DFT results

[HSE] silicon-I, B-vacancy complex, charge 0, spin 1/2, about Cs symmetry, nucleus: Si with 3 Si at 2.34 Å, with the most spin (remark: the isotropic part lacks core polarization): isotropic ²⁹Si hyperfine coupling a = -287 MHz, axial ²⁹Si hyperfine coupling b (A∥ = a + 2b) = -56.6 MHz
[DD-PBE0 on HSE06 geometries] 4H-SiC [P63mc], F on C's site next to interstitial F, 4H polytype, charge +1, spin 1/2, on the quasi-cubic site of C, about C1 symmetry, nucleus: Si with 1 F at 1.82 Å and 3 C at 1.83 to 1.86 Å, with the most spin (remark: probably depends on the cell's size; the isotropic part lacks core polarization): isotropic ²⁹Si hyperfine coupling a = -38.4 MHz, axial ²⁹Si hyperfine coupling b (A∥ = a + 2b) = -17.3 MHz
[HSE] β-Si3N4 [P63/m], Hf on Si's site, charge -1, spin 1/2, about Cs symmetry, nucleus: Si with 4 N at 1.67 to 1.74 Å, 3.24 Å from the atom with the most spin (remark: the isotropic part lacks core polarization): isotropic ²⁹Si hyperfine coupling a = -13.8 MHz, axial ²⁹Si hyperfine coupling b (A∥ = a + 2b) = -1.02 MHz